First-principles data

initially bare Si(100), with buckled dimers (p(2×2)), then modified (added Br: 1.7 per nm²), recoil ejection of SiBr from the surface, kick along the outward normal to the group SiBr as a whole, which has 3 Si-Si bonds to the surface and whose Si lies 2.08 Å below the highest atom, 1.18 nm² cell at 0 K, one trajectory after a recoil of 16.93 eV
functional: r2SCAN molecular dynamics
normal translational energy of SiBr at t = 77.82 fs: 8.33 eV
normal translational energy of SiBr at t = 91.34 fs: 8.03 eV
normal translational energy of SiBr at t = 104.44 fs: 7.92 eV